crystal & symmetry & system & functional & remark & result \\
\hline
Pb2STe & C2/m & +3% uniaxial strain along [001], other dimensions held & GGA-PBEsol & - & conduction-band effective mass 0.13 mₑ \\
CoNbO4 & Cmmm & - & GGA-PBEsol & - & ΔH_f -2.0 eV/atom \\
FeNb & Cmmm, no. 65 & - & r²SCAN & not the ground state & density of states within about 0.2 eV of the Fermi energy 0.675 states/eV per atom; mean Fermi speed 5.462 10⁵ m/s; spin polarization near the Fermi level -15.56 %; max. atomic spin moment m_s 2.342 Bohr magnetons \\
ordered In0.25Ga0.75Se0.5S0.5 & P3m1, no. 156 & (0001) biaxial strain, ε_∥ = -2.25%, ε_⊥ = 0 & GW (G0W0@PBE) & - & theoretical E_g (direct) 2.296 eV \\